Simulation summary

| formula | space group | system | theory | remark | result |
|---|---|---|---|---|---|
| clean hexagonal 4H-SiC(11-20) | - | surface Si atom (bonded to 3 C, and to S of the adsorbate; 0.1 Å above the adsorbate-free surface's top heavy atom) beside reacted EtSH (split into C2H5S (on Si) and H (on C)), adsorbed at a surface density of 0.93 × 10¹⁴ per cm² | r2SCAN on r2SCAN+rVV10 geometries | other products may be lower | Bader atomic charge q(Si) in the electronic ground state 2.73 e; Q_Bader of Si (final state, incl. core-hole charge) 1.67 e |
| α-Al2O3 (0001) (hydroxylated, bridging OH: 15.3 nm⁻²) | - | Nb atom (bonded to 5 Cl, and to O of the surface) of intact adsorbed NbCl5, adsorbed at a surface density of 0.73 × 10¹⁴ per cm² | r2SCAN+rVV10 | a bond of the surface opens | length of the shortest niobium–chlorine bond 2.32 angstrom; longest Nb-Cl bond distance 2.40 angstrom; Nb–O bond length to the surface 2.05 angstrom; height above the topmost non-hydrogen atom of the adsorbate-free surface 2.8 angstrom |
| Si0.5Ge0.5(100)-(2×1):H (one H per dimer atom) | - | etch step (*Si)GeH3 + H(g) → *Si• + GeH4(g) (H• breaking the last Ge-Si back bond, from the Ge side; once the site has reacted with 2 H2), reactive Ge starting with H, H, H, Si neighbours at 1.53, 1.53, 1.54, 2.40 Å, losing its 2.40 Å bond, 1.22 nm² simulation cell | r2SCAN+rVV10 | not checked against measurements; one random arrangement of the alloy | pre-reaction adsorption energy (negative = favorable) -0.09 eV |
| Ca-Ti co-doped wurtzite AlN with 16.7% Ca and 16.7% Ti on the cation sites | - | (0001) film, -1% biaxial strain, Al32Ca8Ti8N48 SQS cell, homogeneous polarization switching via the h-BN-like structure | r2SCAN+rVV10 | this method missed its lab check; real films switch at far lower fields | homogeneous-switching coercive field from the path's steepest slope, forward 35.7 MV/cm; intrinsic switching field from the maximum slope of the energy path, backward 34.5 MV/cm |
| amorphous In-Ga mixed oxide with a molar In-to-Ga ratio of 3:1 | - | In atom (bonded to 5 O at 2.05 to 2.18 Å), quenched structure 5, no defects | LAK on r2SCAN geometries | such values missed their lab check, which had only other elements; a learned potential made the glass; the sign means little, as η is near 1 | ¹¹⁵In quadrupolar coupling constant C_Q -113 MHz |
| the reaction Mo(PhMe)2* → Mo(cyclo[C(CH2)CHCHCHCHCH])(PhMe)* + H* on Mo(110) precovered with 1.1 PhMe per nm² | - | 1.75 nm² cell | rev-vdW-DF2 | this method missed its lab check on clean surfaces' barriers; the barrier may be far too high, as the path may not begin at the reactant's lowest pose; any barrier to entering the layer is left out | apparent activation barrier, referenced to the gas-phase reactant -1.30 eV |
| W | Im-3m | free-standing 1.12 nm thick (110) film, 5 atomic layers, with 7 H atoms/nm² adsorbed in an ordered layer on the top face, 300 K, current along [001] | r²SCAN | not checked against measurements | ballistic conductance divided by width (Gb/W) 14.5 G₀/nm; specific ballistic conductance Gb/A 1.00 ×10¹⁵ S/m²; ballistic conductance per area normalized to the bulk value 1.14; bulk-normalized conductivity (CRTA, same τ as bulk) 0.796; ballistic conductance relative to the clean film along the same crystal direction 0.820 |
| gallium vacancy in the vicinity of the interface between a pseudomorphic Al0.5Ga0.5N layer and GaN(0001) | - | d = 4.2 Å from interface 2 into GaN, (000-1) N-face of GaN abutting Al0.5Ga0.5N, NN: 4 N | r²SCAN | one site in one model; the same calculation in HSE06 missed its lab check | Et − Ev (0/-1), GaN 0.93 eV; Et − Ev (-1/-2), GaN 1.35 eV; Et − Ev (-2/-3), GaN 1.77 eV |
| interstitial H near the interface of amorphous SiO2 on β-Ga2O3(010) | - | 3.4 Å into the amorphous SiO2 from interface 1, bonded to 1 O at charge +1, bonded to 1 Si at charge -1, Fermi level at the VBM of β-Ga2O3, against H2 molecules | HSE | one site in one model; its depth differs with its charge; not checked against measurements | ΔEf, charge state +1 -3.59 eV; ΔEf, charge state -1 4.93 eV |
| polar o-HfO2 with 6.25% of the cations replaced by Sc and 1.56% of the O sites left vacant as compensation | - | (111) film, -1% biaxial strain, Hf30Sc2O63 SQS cell, homogeneous polarization switching via Pbcm with O crossing the cation planes | DFT-LDA | not checked against measurements | ΔEsw (switching barrier) 156.0 meV per formula unit; total energy change on polarization reversal with the dopant configuration frozen 4.8 meV per formula unit; spontaneous polarization Ps (half the switched charge along c) 66.3 μC/cm2 |
| stack of MoS2, MoS2 and WS2 (bottom to top) in AbA BcB CaC stacking | - | stacking written from the bottom layer up, anion sites capitalized, lattice mismatch fully accommodated by strain | rev-vdW-DF2 | not checked against measurements; this method probably binds layers somewhat too strongly | interlayer binding energy per interface 22.57 meV/Å² |
| antipolar Pbca ZrO2 co-doped with 3.12% La on the cation sublattice and 1.56% H on the anion sublattice | - | no applied stress, one SQS realization with cell contents Zr31LaO63H | HSE06 on r2SCAN+rVV10 geometries | not checked against measurements | calculated bandgap energy (counting any defect levels) 5.34 eV |
| SiCl2(CH3)2* → SiCl2CH3* + CH3* on Cu(111) | - | - | RPBE//rev-vdW-DF2 | not checked against measurements | ΔE_rxn (species adsorbed separately) 1.09 eV |
| amorphous 1:1:4 indium-gallium-zinc oxide | - | O atom (bonded to 1 Ga and 2 Zn; 3.06 Å from the defect) at an O vacancy with one H 4.2 Å away (charge -1; as H on metal; the missing O was bonded to 4 Zn; the metals nearest to the vacant site are Zn at 1.5 Å, Zn at 1.7 Å, In at 2.1 Å, Zn at 2.7 Å and Zn at 3.3 Å) | LAK on r2SCAN geometries | such values missed their lab check; a learned potential made the glass; it may ionize in a larger cell; metals trap two of the electrons, and in HSE06 such forms are almost never as stable as charge +1 | C_Q(¹⁷O) 4.72 MHz |
| 2×2 adatom structure of clean Ge(111) | - | reaction SiHCl3(g) → SiCl3* + H* (dissociative adsorption; SiCl3 goes to the Ge rest atom and H to the Ge adatom) at an adatom and the nearest rest atom (bare Ge and bare Ge), 1.66 nm² surface cell | r2SCAN+rVV10 | - | d(Si–Ge) at the TS (bond formed) 2.48 angstrom; d(H–Ge) at the TS (bond formed) 2.31 angstrom; d(Si–H) at the TS (bond cleaved) 1.55 angstrom; lower bound on the TS imaginary frequency 35 cm^-1 |
| aqueous oxidation of the Si-Si bond of Si(OH)3-SiH2PH2 (a cluster model of phosphorus-doped silicon) by HO2⁻ | - | stepwise oxidative pathway, 1 M etchant, 3 added explicit waters | r2SCAN-D4/SMD//B3LYP-D4 | this method missed its lab check; the change with temperature is unreliable | common logarithm of the transition-state theory (TST) rate per bond per second in 1 molar etchant at 80 °C 6.7 |
| gaseous AuO | - | name: gold monoxide | PBE0-D3(BJ)//ωB97X-D3(BJ) | - | AEA 2.12 eV |
| CF2 adsorbed on the hydroxylated (-111) surface of monoclinic ZrO2 carrying 2.3 terminal OH, 2.3 bridging OH and 2.3 H2O per nm² | - | coverage 0.75 × 10¹⁴ cm⁻², molecular state | r2SCAN+rVV10 | at best metastable, as a reacted form is lower in r2SCAN+rVV10; a bond of the surface opens | deformation energy of the surface 2.18 eV; adsorbate preparation energy 0.67 eV; interaction energy between the distorted adsorbate and distorted surface -4.66 eV; nonlocal correlation contribution to the adsorption energy (dispersion) -0.19 eV; zero-point energy change upon adsorption (ΔZPE) 0.09 eV; highest normal-mode wavenumber of the adsorbate in the harmonic approximation 1168 cm^-1 |
| Ru | P6_3/mmc, no. 194 | Si_Ru center, 96-atom host supercell | r²SCAN | - | Bader charge on Si 0.34 e; minimum Si-Ru distance 2.64 angstrom; displacement of Si from the ideal lattice site 0.00 angstrom; number of nearest neighbors of the Si atom 12; defect relaxation volume -1.0 Å^3; lowest principal component of the defect's elastic dipole -2.7 eV |
| amorphous 2:1:3 indium-gallium-zinc oxide | - | Zn atom (bonded to 4 O; to 5 O without the defect; 3.86 Å from the defect) at an O vacancy holding one H (charge -1; as H on metal; the missing O was bonded to 3 In and 1 Zn; nearest metals In at 2.0 Å, In at 2.1 Å, Zn at 2.4 Å, Zn at 3.2 Å and Zn at 3.2 Å) | HSE06 on r2SCAN geometries | such values missed their lab check; a learned potential made the glass; it may ionize in a larger cell; metals trap two of the electrons, and in HSE06 such forms are almost never as stable as charge +1; includes a lasting rearrangement of the glass | C_Q(⁶⁷Zn) 14.9 MHz |
| amorphous In-Ga-Zn oxide (In:Ga:Zn = 1:3:2) | - | 11 O atoms (those within 4 Å of the defect) at an O vacancy (charge 0; the missing O was bonded to 1 In and 2 Ga; nearest metals Ga at 1.6 Å, Ga at 1.8 Å, In at 2.5 Å, Ga at 3.0 Å and Zn at 3.2 Å) | r²SCAN | not checked against measurements; a learned potential made the glass | average initial-state O 1s BE shift vs. the same atoms in the defect-free cell 0.14 eV |
| amorphous In-Ga mixed oxide with a molar In-to-Ga ratio of 2:1 | - | O atom (bonded to 3 In and 1 Ga; 2.74 Å from the defect) at an O vacancy holding one H (charge +1; as H on metal; the missing O was bonded to 4 In; nearest metals In at 2.0 Å, In at 2.2 Å, In at 2.3 Å, In at 2.6 Å and In at 3.6 Å) | LAK on r2SCAN geometries | such values missed their lab check; a learned potential made the glass | C_Q(¹⁷O) 2.60 MHz |
| WSe2 | P63/mmc | 2H polytype, in shear on (10-10) along [-12-10], other stresses relaxed | r2SCAN+rVV10 | not checked against measurements | engineering shear strain at peak shear stress 21 % |
| 2 added Cl at a regular Si-Si bond near the nitridated SiO2/Si(001) interface | - | 1.2 Å on the silicon side of interface no. 1 | r²SCAN | one site in one model; one charge is only metastable; the passivant doesn't stay bonded at the defect; the defect moves or rebonds away from this site; the same calculation in HSE06 missed its lab check | energy of the 0/-2 charge transition level above the valence-band maximum of silicon 0.79 eV |
| gas-phase protolysis MgCp2 + N2H4 → Mg(NH2NH)Cp + CpH | - | - | ωB97X-D3(BJ) | - | newly formed Mg–N bond distance in product 1 1.89 angstrom; Mayer bond order of the first product's new magnesium–nitrogen bond 1.02; net atomic charge of Mg in the first product by Hirshfeld partitioning 0.53 e; length of the new hydrogen–carbon bond in the second reaction product 1.11 angstrom; BO_Mayer(H–C) of the new bond in product 2 0.92 |
| nitrogen vacancy with an added fluorine atom near the interface of Al2O3 deposited on Al0.25Ga0.75N(0001) | - | Al2O3/Al0.25Ga0.75N interface 1, gallium-polar (0001) orientation of the Al0.25Ga0.75N, 4.0 Å into the Al0.25Ga0.75N | HISS | one site in one model; a metastable level in HSE06; the same calculation in HSE06 missed its lab check | Et − Ev (+2/+1), Al0.25Ga0.75N 3.29 eV; Et − Ev (+1/0), Al0.25Ga0.75N 2.68 eV |
| alpha-cristobalite SiO2 (101) surface carrying 4.9 × 10¹⁴ single silanols/cm² | - | gain peak (mostly the symmetric C-H stretch of CH3 bonded to N) in the infrared difference spectrum (after less before, reacting groups only, field normal to the surface, 20 cm-1 line width) of the step Hf-O-H* + Zr(NMe2)4 → Hf-O-Zr(NMe2)3* + HNMe2 (earlier: HfCl4 binds at O-H and loses Cl as HCl, then H2O replaces the grafted group's Cl with OH, releasing HCl (three times)), cell area 1.6 nm² | r2SCAN+rVV10 | not checked against measurements; the product may have lower forms | ΔIIR gained per cell (equal-height single line) 170 km/mol |
| a-Ti60N15O25 | - | quenched from the melt | GGA-PBEsol | a learned potential made the glass | typical nearest-neighbour N–N separation 2.94 angstrom; typical distance from N to its nearest O neighbor 2.79 angstrom; typical distance from N to its nearest Ti neighbor 1.99 angstrom; typical nearest-neighbour O–O separation 2.61 angstrom; typical distance from O to its nearest Ti neighbor 1.98 angstrom; typical nearest-neighbour Ti–Ti separation 2.72 angstrom |
| short-circuited W(110)/HfO2(001)/W(110) capacitor with a polar Pca2_1 film | - | 8 cation planes thick, bcc W strained to fit the film, abrupt single-domain model, polarization counted from cubic fluorite, with 1/2 O added and 1/2 H added for each outermost cation at its top interface, at the top electrode | LDA on r2SCAN+rVV10 geometries | the same calculation in r2SCAN+rVV10 missed its lab check; includes any change in the interface's bonding | electron barrier change ΔΦn upon polarization switching (away from the electrode minus toward it) -0.07 eV |
| a bilayer of SnSSe (S-Sn-Se from the bottom) on ZrSe2 in AbC CbA stacking | - | sites lettered from the bottom, anions in capitals, strained to a common lattice | optB86b-vdW | not checked against measurements; rough, as the gap is nearly or fully closed | electrostatic potential difference (vacuum above minus vacuum below) 354.3 mV |
| gaseous Co(allyl) | - | name: (allyl)cobalt | B2GP-PLYP-D3(BJ)//ωB97X-D3(BJ) | not checked against measurements; this method's vertical and adiabatic electronic energies are in an impossible order, so at least one is poor | electron affinity at the fixed neutral geometry 0.31 eV |
| Hf0.5Zr0.5O2:Al,Gd (P21/c monoclinic), Al on 3.12% and Gd on 3.12% of cation sites, compensating vacancies on 1.56% of O sites | - | no applied stress, one SQS realization with cell contents Hf15Zr15AlGdO63 | HSE06 on r2SCAN+rVV10 geometries | not checked against measurements; 4f levels left out | calculated bandgap energy (counting any defect levels) 5.42 eV |